substitutional N on an O site with added H near the amorphous SiO2/amorphous InGaZnO4 interface, at a depth of 6.3 Å in amorphous InGaZnO4 from interface 2 / HISS (remark: one site in one model; the glass itself may hold the carrier; an unsure charge correction; the same calculation in HSE06 missed its lab check) / ε(+2/0) − E_VBM, a-InGaZnO4 2.70 eV